Zn2Ge2P2SbAs (P1), ε_biax = +2.4% in the (001) plane
functional: r2SCAN+D3(BJ)-ATM
calculated bandgap: 0.62 eV